DFT results

With r2SCAN on r2SCAN+rVV10 geometries, we obtain for a surface Cu atom (bonded to H and 9 Cu; level with the adsorbate-free surface's top heavy atom; one of 3 alike) beside the adsorbed product of the step Me* → CH2* + H* (earlier: Me is adsorbed alone) on pristine copper (111) substrate (at a coverage of 1.14/nm²) (remark: the product may have lower forms) a Bader charge of Cu (ground state) of 0.07 e, a Bader charge of Cu (with the core hole, counting its charge) of 0.56 e and a range of the initial-state Cu 2p3/2 shifts over the like atoms (highest less lowest) of 0.09 eV.